Simulation summary

Y2Se3 [No. 70]; HSE06+SOC; undoped Seebeck coefficient at 900 K -392 uV/K
ordered Mg2Sn0.5Ge0.5 [No. 166]; r2SCAN (remark: without LO-TO splitting); highest optical phonon frequency at Γ 273 1/cm